First-principles data

Task: estimate the HSE06 (partly with r²SCAN force constants) + T-matrix and Boltzmann transport result for a Cd atom occupying a Si lattice site in 4H-carborundum (4H polytype, Si(h) site, q = -2, no phonon-carrier scattering, defect concentration 1×10²⁰ cm⁻³, directionally averaged) (remark: the same calculation in r2SCAN missed its lab check on dopants that give free carriers; from a small supercell, whose images affect the defect strongly).
Answer: κ_lat at 300 K with the defects modeled as pure mass disorder 182 W/m-K

Task: estimate the HSE06 (partly with r²SCAN force constants) + T-matrix and Boltzmann transport result for an Al atom occupying a Ga lattice site in zinc-blende gallium(III) arsenide (zero net charge) (remark: the same calculation in r2SCAN missed its lab check).
Answer: phonon thermal conductivity at 300 K and a defect density of 1 × 10¹⁷ cm⁻³ 46.2 W/m-K, κ_lat(300 K) at a defect concentration of 1×10¹⁸ cm⁻³ 46.1 W/m-K, κ_L at 300 K with 1 × 10¹⁹ defects/cm³ 45.3 W/m-K, κ_L at 300 K with 1 × 10²⁰ defects/cm³ 39.9 W/m-K and lattice thermal conductivity (LTC) with 1 × 10^21 defects/cm^3 at T = 300 K 24.5 W/m-K

Task: estimate the PBEsol (partly with r²SCAN force constants) + T-matrix and Boltzmann transport result for interstitial O in wurtzite AlN (P63mc) (neutral, 1e20 defects/cm³, averaged over directions) (remark: the same calculation in r2SCAN missed its lab check).
Answer: κ_lat at 300 K with defect-induced IFC changes alone (defect mass set to zero) 197 W/m-K

Q: What does r²SCAN + T-matrix and Boltzmann transport give for a Sr atom occupying an Al lattice site in corundum (aluminium oxide) (1×10²⁰ cm⁻³ defects in the -1 charge state, Sr displaced from the lattice site on relaxation, without phonon–carrier scattering) (remark: this method missed its lab check on dopants that give free carriers; the defect's scattering is probably a little low)?
A: The phonon thermal conductivity normal to the c-axis at 300 K is 27.6 W/m-K and the c-axis lattice thermal conductivity κ_L at 300 K is 28.1 W/m-K.

Task: estimate the HSE06 (partly with r²SCAN force constants) + T-matrix and Boltzmann transport result for a C atom occupying an As lattice site in cubic indium(III) arsenide (F-43m, #216) (defects of charge -1, ignoring scattering from mobile carriers) (remark: the same calculation in r2SCAN missed its lab check on dopants that give free carriers; the defect's scattering is probably a little low).
Answer: phonon thermal conductivity at 300 K and a defect density of 1 × 10¹⁷ cm⁻³ 27.2 W/m-K, κ_lat(300 K) at a defect concentration of 1×10¹⁸ cm⁻³ 27.1 W/m-K, κ_L at 300 K with 1 × 10¹⁹ defects/cm³ 26.1 W/m-K, κ_L at 300 K with 1 × 10²⁰ defects/cm³ 20.5 W/m-K and lattice thermal conductivity (LTC) with 1 × 10^21 defects/cm^3 at T = 300 K 10.3 W/m-K

Q: What does HSE06 (partly with r²SCAN force constants) + T-matrix and Boltzmann transport give for a Fe atom occupying a Ga lattice site in alpha-gallia (R-3c, #167) (charge state 0, 5 unpaired spins, defect concentration 1e20 cm⁻³) (remark: the same calculation in r2SCAN missed its lab check; leaves out scattering by the defect's spin or reorientation)?
A: The phonon thermal conductivity normal to the c-axis at 300 K is 14.2 W/m-K and the c-axis lattice thermal conductivity κ_L at 300 K is 15.6 W/m-K.

Task: estimate the HSE06 (partly with r²SCAN force constants) + T-matrix and Boltzmann transport result for Ag on C's site in C (Fd-3m) (neutral, 3 unpaired electrons) (remark: the same calculation in r2SCAN missed its lab check; leaves out scattering by the defect's spin or reorientation; from a small supercell, whose images affect the defect strongly).
Answer: phonon thermal conductivity at 300 K and a defect density of 1 × 10¹⁷ cm⁻³ 2580 W/m-K, κ_lat(300 K) at a defect concentration of 1×10¹⁸ cm⁻³ 2410 W/m-K, κ_L at 300 K with 1 × 10¹⁹ defects/cm³ 1670 W/m-K and κ_L at 300 K with 1 × 10²⁰ defects/cm³ 554 W/m-K

Q: What does PBEsol (partly with r²SCAN force constants) + T-matrix and Boltzmann transport give for interstitial H in zinc-blende GaP (F-43m) (charge -1, no free-carrier scattering, 1e20 defects/cm³) (remark: the same calculation in r2SCAN missed its lab check on dopants that give free carriers; the defect's scattering is probably a little low; may not be converged in the phonon mesh)?
A: The phonon thermal conductivity at 300 K with mean free paths limited to 20 nm by boundary scattering is 6.37 W/m-K, the phonon thermal conductivity at 300 K with mean free paths limited to 100 nm by boundary scattering is 12.9 W/m-K and the phonon thermal conductivity at 300 K with mean free paths limited to 1000 nm by boundary scattering is 22.0 W/m-K.